Computed values

With RPBE, we obtain for the (11-20) surface of Pd3Au2Bi (P-3m1) a ΔE_ads(OH) at the RPBE level of 1.02 eV, a ΔE_ads(OOH) at the RPBE level of 4.26 eV and a RPBE adsorption energy difference (OH minus OOH) of -3.244 eV.
With r²SCAN, we obtain for IrHgIn₃ (Pm-3m) a magnetization M of 0.0 μ_B/atom.
With r²SCAN, we obtain for Mn₂RuSn₃ (Cmmm) a cell volume per atom of 20 Å^3/atom.
Calculations on Bi2Ti4O11 (C2/m) with an optimally tuned hybrid (PBE-based) yield a tuned fraction of short-range exact exchange of 19.4 % and a second central moment of the Wannier function used in the tuning procedure of 1.24 Å².
With r²SCAN, we obtain for hexagonal tungsten bronze-type aluminum fluoride a direction-averaged CLTE at 300 K (full QHA with r2SCAN) of 11.0 ppm/K and a proportion of the positive part of the thermal expansion coefficient α at 300 K cancelled by phonons with Grüneisen parameter γ < 0, from the r2SCAN functional of 2 %.
With r2SCAN+rVV10, we obtain for CaCu5-type LaNi5 (P6/mmm) an incompressibility of 153 GPa. Measurements on it find a bulk modulus of 127 GPa (hexagonal).
With r²SCAN, we obtain for ThUCu₄Si₄ (P4/mmm) a formation energy per atom of -0.5 eV atom⁻¹.
Calculations on YCu₄Al₈ (I4/mmm) with r²SCAN yield a formation energy per atom of -0.3 eV atom⁻¹.
Calculations on the (010) surface of ScNiGa2 (Cmcm) (no spin) with r²SCAN yield an electron work function of 3.5 eV.
With r²SCAN, we obtain for Cr₂Ru (Fd-3m) (remark: the magnetic order is undecided) a magnetization M of 0.0 μ_B/atom.
With HSE06, we obtain for Mg3Se2S (Cc) a theoretical smallest valence-to-conduction band separation at the same k-point of 3.80 eV, a theoretical band-gap energy (incl. SOC) of 3.70 eV, a density of 2.90 g/cm³ and a ΔE vs. competing phases of 15 meV/atom.
With r²SCAN, we obtain for ZnHf3N2 (P63/mmc) a formation energy per atom of -1.3 eV atom⁻¹.
Calculations on SrMg₅P₄ (P-3m1) with HSE06 yield a theoretical band gap of 1.9 eV.
With r²SCAN, we obtain for the (100) facet of MnFeP₂ (Pmc2₁) an electron work function of 5.1 eV.
With r²SCAN, we obtain for Ca7MgPt24O48 (Cmmm) an incompressibility of 208 GPa.
With HSE06, as a correction to r2SCAN+rVV10, we obtain for the (010) facet of Sb₃O₂F₅ (P2/c) an ionization energy of the lowest-energy surface (HSE06) of 7.32 eV and a HSE06 electron affinity of 2.36 eV.
Calculations on LaY₂Ge₄ (Immm) with r²SCAN yield a rigidity modulus of 35 GPa and a modulus of elasticity of 91 GPa.
Calculations on high-temperature Ru₂Ge₃ with r2SCANh yield a theoretical smallest valence-to-conduction band separation at the same k-point of 0.85 eV, a density of 9.25 g/cm³ and a ΔE vs. competing phases of 7 meV/atom. In the lab, Ru2Ge3 (P-4c2) shows a band gap of 0.34 eV (tetragonal high-temperature phase, high-temperature phase, gap derived from resistivity, resistivity vs temperature). In the lab, Ru2Ge3 (orthorhombic Ru2Ge3 type, Pbcn) shows a density of 9.23 g/cm³ (X-ray density).
Calculations on Cr₂SiO₄ (chromium(II) orthosilicate) (Fddd) with HSE06 yield a theoretical band gap of 4.1 eV.
With r²SCAN, we obtain for Hg4BeSe5 (I-4) a magnetization M of 0.0 μ_B/atom.
Calculations on RbGeI3 (Pm-3m) with r2SCAN+rVV10 yield a formation energy per atom of -0.8 eV atom⁻¹.
Calculations on LiAg₃Ga₂₀S₃₂ (I-42m) with HSE06 yield a theoretical band-gap energy (incl. SOC) of 2.39 eV, a density of 3.70 g/cm³ and a ΔE vs. competing phases of 5 meV/atom.
With r²SCAN, we obtain for the (10-2) surface of BaCaGaF7 (P21/c) an IP of 9.0 eV.
Calculations on 2H-tungsten ditelluride with r2SCAN+D4 yield a theoretical energy gap of a single layer in vacuum of 1.16 eV.